crystal, system, functional, remark, alloy formation energy referenced to the corresponding Zn2PI and Zn2PCl sheets [meV atom⁻¹]
ClI2P3Zn6, two-dimensional crystal, PET-OMat-S+D3(BJ) (machine-learned potential), doubtful: the cell and its end members may not have kept one structure, -7.308